Computed values

At the r2SCAN level, K₄TiO₄ (P1̄) shows a Bader partial charge averaged over K sites of 0.82 e, a Bader partial charge averaged over Ti sites of 2.15 e and a Bader partial charge averaged over O sites of -1.36 e.